* Li2CaGe2 [I4/mmm]: r2SCAN+rVV10 net moment 0.0 μB/atom
* LiCuBe [Imma, no. 74]: r²SCAN net moment 0.0 μB/atom
* K₃NbSe₄ [Pnma, no. 62]: r2SCAN+rVV10 net moment 0.0 μB/atom
* NaRhIn₂ [Cmcm, no. 63]: r²SCAN net moment 0.0 μB/atom
* ordered NaMg₀.₅Hg₀.₅Sn [P4/mmm, no. 123]: r2SCAN+rVV10 net moment 0.0 μB/atom
* Cs₃Au₃Hg [P6̄2m, no. 189]: optB86b-vdW net moment 0.0 μB/atom
* PNCl₂ [Ibca, no. 73]: r2SCAN+D4 net moment 0.0 μB/atom
* ZrCuGa₂ [P4/mmm, no. 123]: GGA-PBEsol net moment 0.0 μB/atom
* CsCu₂Br₃ [Cmcm, no. 63]: r²SCAN net moment 0.0 μB/atom
* SrRhP [P6̄m2, no. 187]: GGA-PBEsol net moment 0.0 μB/atom
* Na3Ra5Pt [I4mm]: r²SCAN net moment 0.0 μB/atom
* RbGaGe₂O₆ [C222₁, no. 20]: r²SCAN net moment 0.0 μB/atom